{"formula": "Hg2Zn2(SO4)3", "sg": "C2, no. 5", "xc": "r²SCAN+rVV10", "theoretical energy gap [eV]": 3.25}
{"formula": "Hg2GeSe2S2", "sg": "P2_1, no. 4", "xc": "r²SCAN", "theoretical energy gap [eV]": 1.09}
{"formula": "Lu2RuCF2", "sg": "Immm, no. 71", "xc": "r²SCAN+rVV10", "theoretical energy gap [eV]": 0.00}
{"formula": "Hg2TeO3", "sg": "Pma2", "xc": "DD-r²SCANH with spin-orbit coupling", "theoretical energy gap [eV]": 3.53}
{"formula": "thallium lanthanum cadmium selenide (TlLaCd3Se5)", "sg": "P3m1, no. 156", "xc": "DD-r²SCANH with spin-orbit coupling", "theoretical energy gap [eV]": 1.77}
{"formula": "AcCBr", "sg": "C2/m, no. 12", "xc": "r²SCAN+rVV10", "theoretical energy gap [eV]": 0.00}
{"formula": "barium lead titanium oxide (BaPbTi2O6)", "sg": "I4mm, no. 107", "xc": "HSE", "theoretical energy gap [eV]": 3.24}
{"formula": "Fe3V3AsSe3", "sg": "R3m, no. 160", "xc": "HSE", "theoretical energy gap [eV]": 0.00}
{"formula": "Cs3AsO4", "sg": "Imm2, no. 44", "xc": "PBE0", "theoretical energy gap [eV]": 5.67}
{"formula": "AgC2O2", "sg": "C2/m, no. 12", "xc": "DD-r²SCANH with spin-orbit coupling", "theoretical energy gap [eV]": 2.85}
{"formula": "rubidium niobium sulfide (RbNbS3)", "sg": "Cmc2_1, no. 36", "xc": "r²SCAN", "theoretical energy gap [eV]": 0.63}
{"formula": "cesium niobium oxide (CsNbO3)", "sg": "P2_1/c, no. 14", "xc": "HSE", "theoretical energy gap [eV]": 5.06}
{"formula": "tantalum ruthenium carbide (TaRu3C)", "sg": "Pm-3m, no. 221", "xc": "r²SCAN", "theoretical energy gap [eV]": 0.00}
{"formula": "Li3BiBr3Cl3", "sg": "P31m, no. 157", "xc": "HSE", "theoretical energy gap [eV]": 4.54}
{"formula": "TaNbO4Br2", "sg": "Cm, no. 8", "xc": "HSE06+D3", "theoretical energy gap [eV]": 2.78}
{"formula": "zinc beryllium telluride (ZnBe3Te4)", "sg": "I-42m, no. 121", "xc": "DD-r²SCANH with spin-orbit coupling", "theoretical energy gap [eV]": 2.78}
{"formula": "InOI", "sg": "Pmmn, no. 59", "xc": "HSE06 with spin-orbit coupling", "theoretical energy gap [eV]": 1.79}
{"formula": "CdZnGe2As4", "sg": "I-4, no. 82", "case": "start: r²SCAN", "xc": "GW (G0W0 from r²SCAN)", "theoretical energy gap [eV]": 0.62}
{"formula": "LaBO3", "sg": "Pnma, no. 62", "xc": "HSE", "theoretical energy gap [eV]": 6.74}
{"formula": "Au2BrCl", "sg": "Pmma, no. 51", "xc": "HSE", "theoretical energy gap [eV]": 2.54}
{"formula": "Sr-Mg-Ag compound SrMg2Ag", "sg": "Cmcm, no. 63", "xc": "GGA-PBE", "theoretical energy gap [eV]": 0.00}
{"formula": "Pb5Po3Se2", "sg": "R-3m, no. 166", "xc": "HSE", "theoretical energy gap [eV]": 0.64}
{"formula": "NaLiS2", "sg": "P63/mmc", "xc": "HSE", "theoretical energy gap [eV]": 1.99}
{"formula": "SnBrCl", "sg": "Pnma, no. 62", "xc": "HSE", "theoretical energy gap [eV]": 3.40}